Simulation summary

At the HISS level, Tc on Ga's site in InGaZnO4 [P2/m] (with its cations ordered, net spin 2 μB at charge +2 and 3 μB at charge +1) (remark: a lower electronic state was found; such barriers missed their lab check, and real ones can be far lower) shows a Marcus capture barrier (electron capture at charge +2) of 0.01 eV, a classical capture barrier from the configuration-coordinate curves (hole capture at charge +1) of 0.15 eV and a Marcus capture barrier (hole capture at charge +1) of 0.11 eV.

At the HSE06 ΔSCF on r2SCAN+rVV10 geometries level, a C atom (in C3H9Si; bonded to 3 H and Si; one of 3 alike) of reacted SiHMe3 (split into C3H9Si (on O) and H (on Si)) on SiO$_2$ (amorphous, dried, strained and exposed Si, free OH: 1.4/nm²) (coverage 0.69 per nm²) (remark: its lab check passed, but had no case like this; one small patch, and a learned potential made the glass; the surface is metastable, as it has a lower form; other products may be lower) shows a core-level C 1s binding energy (from the vacuum level of the adsorbate-free surface, calibrated to one measured line) of 289.67 eV.